{"compound": "trigonal WMnZn2S6", "space_group": "P3", "method": "r2SCAN+rVV10", "volume [A^3/atom]": 19.8}
{"compound": "orthorhombic Ir2FeMn3", "space_group": "Amm2", "method": "r²SCAN", "volume [A^3/atom]": 13.6}
{"compound": "monoclinic AlSr2S3", "space_group": "C2", "method": "r²SCAN", "volume [A^3/atom]": 27.2}
{"compound": "trigonal MoSeF7", "space_group": "P-3m1", "method": "r2SCAN+U+rVV10", "volume [A^3/atom]": 15.8}
{"compound": "rhombohedral Ge3As2Se6", "space_group": "R-3m", "method": "r2SCAN+D4", "volume [A^3/atom]": 22.5}
{"compound": "trigonal Sc2Ca2O5", "space_group": "P-3m1", "method": "r²SCAN", "volume [A^3/atom]": 12.3}
{"compound": "trigonal ordered Sc0.25Ga0.75N", "space_group": "P3m1", "method": "r²SCAN", "volume [A^3/atom]": 11.4}
{"compound": "orthorhombic In3B4", "space_group": "Pmmm", "method": "r²SCAN", "volume [A^3/atom]": 16.7}
{"compound": "tetragonal MgSi2Se5", "space_group": "I-42d", "method": "r2SCAN+rVV10", "volume [A^3/atom]": 25.9}
{"compound": "BiGa2O5", "space_group": "P21/c", "method": "r2SCAN+rVV10", "volume [A^3/atom]": 11.2}
{"compound": "hexagonal ScFeSe3", "space_group": "P-6m2", "method": "r2SCAN+rVV10", "volume [A^3/atom]": 23.0}
{"compound": "trigonal Al7C", "space_group": "P321", "method": "r²SCAN", "volume [A^3/atom]": 14.7}